| Crystal | System | Functional | Remark | Result |
|---|---|---|---|---|
| amorphous HfO₂ surface with an OH density of 6.7 nm⁻² | H2O adsorbed on a full inhibitor layer of hexanethiol (bound by HexSH + OH* → C6H13S* + H2O; 4.2 per nm²), 1.19 nm² supercell | transition-state theory on rev-vdW-DF2//r2SCAN+rVV10 | r2SCAN+rVV10 missed its lab check on layers' densities and losses; one patch of a glass that a learned potential made | Arrhenius activation energy of molecular desorption (250 °C) 0.47 eV; log10 of the rate constant of molecular desorption in s⁻¹ (150 °C) 10.4; log10 of the rate constant of molecular desorption in s⁻¹ (250 °C) 11.5; log10 of the rate constant of molecular desorption in s⁻¹ (350 °C) 12.2; log10 of the rate constant of molecular desorption in s⁻¹ (450 °C) 12.7 |
| amorphous SiO₂ surface with an OH density of 4.1 nm⁻² | MoO2Cl2 adsorbed on a full inhibitor layer of pivalic acid (bound by tBuCOOH + OH* → C5H9O2* + H2O; 2.8 per nm²), 1.45 nm² supercell | transition-state theory on optB88-vdW//r2SCAN+rVV10 | not checked against measurements; one patch of a glass that a learned potential made; the slab has a lower form; with estimated vibrations | Arrhenius activation energy of molecular desorption (400 °C) 0.72 eV; log10 of the rate constant of molecular desorption in s⁻¹ (250 °C) 10.7; log10 of the rate constant of molecular desorption in s⁻¹ (400 °C) 12.3 |
| Cu(111) (clean surface) | trimethylamine adsorbed, 0.88 nm² supercell | transition-state theory on r2SCAN+rVV10 | - | Arrhenius activation energy of molecular desorption (250 °C) 0.93 eV; log10 of the prefactor of molecular desorption in s⁻¹ (250 °C) 16.6; log10 of the rate constant of molecular desorption in s⁻¹ (150 °C) 5.5; log10 of the rate constant of molecular desorption in s⁻¹ (250 °C) 7.6; log10 of the rate constant of molecular desorption in s⁻¹ (350 °C) 9.0; log10 of the rate constant of molecular desorption in s⁻¹ (450 °C) 10.0 |
| amorphous Ta2O5 with 4.7 OH per nm² | MoO2Cl2 adsorbed on a full inhibitor layer of trimethoxy(propyl)silane (bound by Si(nPr)(OMe)3 + H* → SiC5H13O2* + CH4O; 1.6 per nm²), less one molecule per cell,, 1.27 nm² cell | transition-state theory on ωB97M-V//r2SCAN+rVV10 | not checked against measurements; one patch of a glass that a learned potential made; the slab has a lower form; with estimated vibrations | Arrhenius activation energy of molecular desorption (400 °C) 1.18 eV; log10 of the rate constant of molecular desorption in s⁻¹ (250 °C) 6.4; log10 of the rate constant of molecular desorption in s⁻¹ (400 °C) 8.9; log10 of the rate constant of molecular desorption in s⁻¹ (550 °C) 10.5 |
| amorphous Al2O3 with 7.2 OH per nm² | Mo(CO)6 adsorbed on a full inhibitor layer of trichloro(propyl)silane (bound by Si(nPr)Cl3 + H* → SiC3H7Cl2* + HCl; 2.7 per nm²), 1.11 nm² cell | transition-state theory on rev-vdW-DF2//r2SCAN+rVV10 | not checked against measurements; one patch of a glass that a learned potential made; the slab has a lower form; with estimated vibrations | Arrhenius activation energy of molecular desorption (250 °C) 0.49 eV; log10 of the rate constant of molecular desorption in s⁻¹ (150 °C) 10.5; log10 of the rate constant of molecular desorption in s⁻¹ (250 °C) 11.7; log10 of the rate constant of molecular desorption in s⁻¹ (350 °C) 12.4 |
| Mo(110) (clean surface) | Mo(CO)6 adsorbed on a full inhibitor layer of aniline (bound by aniline → C6H6N* + ½ H2; 2.6 per nm²), 1.54 nm² supercell | transition-state theory on optB88-vdW//r2SCAN+rVV10 | not checked against measurements; with estimated vibrations | Arrhenius activation energy of molecular desorption (250 °C) 0.48 eV; log10 of the rate constant of molecular desorption in s⁻¹ (150 °C) 10.7; log10 of the rate constant of molecular desorption in s⁻¹ (250 °C) 11.8; log10 of the rate constant of molecular desorption in s⁻¹ (350 °C) 12.5 |
| bare TiN(100) | tetrakis(dimethylamido)hafnium adsorbed on a full inhibitor layer of bis(dimethylamino)dimethylsilane (bound by SiMe2(NMe2)2 → SiC4H12N* + C2H6N*; 1.1 per nm²), less one molecule per cell,, 1.78 nm² cell | transition-state theory on optB88-vdW//r2SCAN+rVV10 | not checked against measurements; with estimated vibrations | Arrhenius activation energy of molecular desorption (250 °C) 2.93 eV; log10 of the rate constant of molecular desorption in s⁻¹ (150 °C) -10.5; log10 of the rate constant of molecular desorption in s⁻¹ (250 °C) -3.8; log10 of the rate constant of molecular desorption in s⁻¹ (350 °C) 0.7 |
| amorphous InGaZnO4 with 6.9 OH per nm² | bis(ethylcyclopentadienyl)ruthenium adsorbed, 1.16 nm² cell | transition-state theory on ωB97M-V//r2SCAN+rVV10 | not checked against measurements; crowded by its periodic images; one patch of a glass that a learned potential made; the slab has a lower form | Arrhenius activation energy of molecular desorption (250 °C) 1.22 eV; log10 of the rate constant of molecular desorption in s⁻¹ (150 °C) 3.3; log10 of the rate constant of molecular desorption in s⁻¹ (250 °C) 6.2; log10 of the rate constant of molecular desorption in s⁻¹ (350 °C) 8.0; log10 of the rate constant of molecular desorption in s⁻¹ (450 °C) 9.4 |
| hydroxylated monoclinic ZrO₂(-111) facet bearing 4.5 bridging OH groups per square nanometer | tetrakis(dimethylamido)hafnium adsorbed on a full inhibitor layer of butanethiol (bound by BuSH + OH* → C4H9S* + H2O; 3.0 per nm²), 1.33 nm² supercell | transition-state theory on optB88-vdW//r2SCAN+rVV10 | not checked against measurements; with estimated vibrations | Arrhenius activation energy of molecular desorption (250 °C) 1.17 eV; log10 of the rate constant of molecular desorption in s⁻¹ (150 °C) 5.2; log10 of the rate constant of molecular desorption in s⁻¹ (250 °C) 7.8; log10 of the rate constant of molecular desorption in s⁻¹ (350 °C) 9.6 |
| OH-terminated a-WO₃ (4.1 OH/nm²) as a model for tungsten native oxide | HfCl4 adsorbed, 1.46 nm² supercell | transition-state theory on r2SCAN+rVV10 | not checked against measurements; one patch of a glass that a learned potential made | Arrhenius activation energy of molecular desorption (250 °C) 1.20 eV; log10 of the prefactor of molecular desorption in s⁻¹ (250 °C) 17.3; log10 of the rate constant of molecular desorption in s⁻¹ (150 °C) 3.0; log10 of the rate constant of molecular desorption in s⁻¹ (250 °C) 5.8; log10 of the rate constant of molecular desorption in s⁻¹ (350 °C) 7.6; log10 of the rate constant of molecular desorption in s⁻¹ (450 °C) 8.9 |
| Pt(111) (clean surface) | dimethylbis(methylcyclopentadienyl)hafnium adsorbed, 1.07 nm² supercell | transition-state theory on r2SCAN+rVV10 | a lower, reacted state exists; its electronic state is in doubt | Arrhenius activation energy of molecular desorption (250 °C) 2.23 eV; log10 of the prefactor of molecular desorption in s⁻¹ (250 °C) 19.8; log10 of the rate constant of molecular desorption in s⁻¹ (150 °C) -6.8; log10 of the rate constant of molecular desorption in s⁻¹ (250 °C) -1.7; log10 of the rate constant of molecular desorption in s⁻¹ (350 °C) 1.8; log10 of the rate constant of molecular desorption in s⁻¹ (450 °C) 4.2 |
| W(110) (clean surface) | HfCl4 adsorbed on a full inhibitor layer of methanesulfonic acid (bound by MeSO3H → CH3SO3* + ½ H2; 6.1 per nm²), 1.48 nm² supercell | transition-state theory on rev-vdW-DF2//r2SCAN+rVV10 | not checked against measurements; with estimated vibrations | Arrhenius activation energy of molecular desorption (250 °C) 0.86 eV; log10 of the rate constant of molecular desorption in s⁻¹ (150 °C) 8.0; log10 of the rate constant of molecular desorption in s⁻¹ (250 °C) 10.0; log10 of the rate constant of molecular desorption in s⁻¹ (350 °C) 11.3 |
| amorphous Si₃N₄, surface groups: 4.3 NH₂/nm² + 4.3 NH/nm² | tetrakis(dimethylamido)zirconium adsorbed, 1.16 nm² supercell | transition-state theory on optB88-vdW//r2SCAN+rVV10 | not checked against measurements; one patch of a glass that a learned potential made; the slab has a lower form | Arrhenius activation energy of molecular desorption (250 °C) 1.23 eV; log10 of the rate constant of molecular desorption in s⁻¹ (150 °C) 6.2; log10 of the rate constant of molecular desorption in s⁻¹ (250 °C) 9.0; log10 of the rate constant of molecular desorption in s⁻¹ (350 °C) 10.9; log10 of the rate constant of molecular desorption in s⁻¹ (450 °C) 12.3 |
| H-capped silicon (100)-(2×1) surface, one H on each atom of the dimers | bis(cyclopentadienyl)ruthenium adsorbed, 1.18 nm² supercell | transition-state theory on optB88-vdW//r2SCAN+rVV10 | not checked against measurements | Arrhenius activation energy of molecular desorption (250 °C) 0.59 eV; log10 of the rate constant of molecular desorption in s⁻¹ (150 °C) 9.2; log10 of the rate constant of molecular desorption in s⁻¹ (250 °C) 10.6; log10 of the rate constant of molecular desorption in s⁻¹ (350 °C) 11.5; log10 of the rate constant of molecular desorption in s⁻¹ (450 °C) 12.1 |
| amorphous MoO₃ with 4.1 × 10¹⁴ OH/cm² (model of Mo native oxide) | Mo(CO)6 adsorbed, 1.46 nm² supercell | transition-state theory on optB88-vdW//r2SCAN+rVV10 | not checked against measurements; one patch of a glass that a learned potential made | Arrhenius activation energy of molecular desorption (250 °C) 0.75 eV; log10 of the rate constant of molecular desorption in s⁻¹ (150 °C) 8.0; log10 of the rate constant of molecular desorption in s⁻¹ (250 °C) 9.7; log10 of the rate constant of molecular desorption in s⁻¹ (350 °C) 10.9; log10 of the rate constant of molecular desorption in s⁻¹ (450 °C) 11.7 |
| Cu2O(100) with 5.6 bridging OH per nm² (a model of copper's native oxide) | 3-hexyne adsorbed, 1.43 nm² cell | transition-state theory on rev-vdW-DF2//r2SCAN+rVV10 | not checked against measurements | Arrhenius activation energy of molecular desorption (250 °C) 0.54 eV; log10 of the rate constant of molecular desorption in s⁻¹ (150 °C) 10.4; log10 of the rate constant of molecular desorption in s⁻¹ (250 °C) 11.6; log10 of the rate constant of molecular desorption in s⁻¹ (350 °C) 12.5; log10 of the rate constant of molecular desorption in s⁻¹ (450 °C) 13.0 |